- CaPt₂AlSn (space group #129), 119Sn Mössbauer spectrum: DFT-r2SCAN chemical isomer shift of tin relative to SnO₂ or CaSnO₃ 1.67 mm/s, quadrupole splitting (QS) at the Sn site 0.60 mm/s, principal component of the electric field gradient at the tin site -7.22 ×10²¹ V/m², tin electric field gradient (EFG) asymmetry parameter 0.00
- Sr₂CuCrO₃S (space group #129): DFT-r2SCAN dE_g/dP 0.0 meV/GPa, calculated V(dE_g/dV) 0.00 eV, volume scaling exponent of the magnetic moment 0.16, hydrostatic bulk modulus 101 GPa
- TaV₆Al (space group #38): DFT-r2SCAN mean atoms-in-molecules (AIM) basin volume for Ta 19.1 Å^3, mean atoms-in-molecules (AIM) basin volume for V 13.2 Å^3, mean atoms-in-molecules (AIM) basin volume for Al 15.0 Å^3
- CaSc₄Ag₅ (space group #123): DFT-r2SCAN principal component of the electric field gradient at the calcium site -2.07 ×10²¹ V/m², calcium electric field gradient (EFG) asymmetry parameter 0.00, Ca quadrupolar coupling magnitude 2.04 MHz, maximum calcium nuclear quadrupole resonance (NQR) frequency 0.437 MHz